hydrogen transfer from adsorbed SiH2N(C(CH3)(NCH3))(CH3) to the Ru(0001) surface leaving adsorbed SiHN(C(CH3)(NCH3))(CH3) by rev-vdW-DF2 (remark: this method missed its lab check) -> activation barrier relative to the adsorbed reactant 0.03 eV
α-cristobalite SiO2(101) slab with single (Q3) silanols at a coverage of 4.9 nm⁻², N atom (in C10H29N4Ta; bonded to 2 C and Ta) of reacted Ta(NtBu)(NMe2)3 (turned into C10H29N4Ta (with H2 from the slab, on O)), areal coverage of 0.61 per square nanometer by HSE06 ΔSCF on r2SCAN+rVV10 geometries (remark: its lab check passed, but had no case like this; other products may be lower) -> N 1s XPS peak position on a binding-energy scale zeroed at the adsorbate-free surface's vacuum level and calibrated with one measured line 404.04 eV